hybrid DFT (HSE06) gives a neutral F interstitial in CrAuF6 (space group R-3) (32-atom cell) a theoretical max. energy gap near EF of 0.507 eV, a theoretical HOMO-LUMO energy gap ΔEHL of 0.496 eV, a total spin magnetic moment of the cell of 7 μB and a largest atomic spin magnetic moment of 2.468 μB.